[rev-vdW-DF2] bare Au(111) surface, ordered monolayer of the phosphonic acid C11H23O3P (R-PO(OH)2 → RPO3H* + ½ H2, R = undec-10-enyl), molecular coverage 4.58 nm⁻², 1 per periodic cell (remark: this kind of calculation missed its lab check; without the herringbone reconstruction): monolayer thickness (from the uncoated surface's top atom to the molecules', not counting H) = 14.5 Å
[rev-vdW-DF2] unpassivated (110) face of rutile-structured SnO₂, ordered monolayer of the alcohol C18H38O (R-OH → RO* + H*, R = octadecyl, H* on a surface anion), molecular coverage 3.11 nm⁻², 2 per periodic cell (remark: this kind of calculation missed its lab check; sensitive to the slab's thickness): monolayer thickness (from the uncoated surface's top atom to the molecules', not counting H) = 12.8 Å